Simulation summary

bare NiSi(010), in the setting Pnma, whose b is the shortest axis, surface Si atom (bonded to 4 Ni and Si, and to N of the adsorbate; 0.2 Å above the adsorbate-free surface's top heavy atom) beside intact adsorbed Ta(NMe2)5, coverage 0.44 per nm²
functional: r²SCAN+rVV10
remark: the thin slab distorts; the surface is metastable, as it has a lower form; at best metastable, as a reacted form is lower
shortest Si–Ni bond length: 2.28 angstrom
longest Si–Ni bond: 2.48 angstrom
silicon–silicon bond length: 2.53 angstrom
distance from surface Si to the bonded N atom of the adsorbate: 1.98 angstrom